First-principles data

hybrid DFT (HSE06) gives Zr₄PtCu (space group Cmmm) a theoretical E_gap of 0.00 eV.
r²SCAN+SOC predicts that Ba2Cu2In (space group Immm) (on the lattice of Ba2Ag2In) has a N(E) within ~0.2 eV of EF of 0.717 states/eV per atom.
DFT (PBEsol) gives Hf3ZnAl3Si2 (space group P-62m) (remark: without LO-TO splitting) a maximum zone-center phonon frequency (no LO-TO splitting) of 376 cm-1.
DFT-LDA gives ordered YIn₁.₅Ga₁.₅N₄ (space group P3m1) an electron effective mass of 0.13 m_e.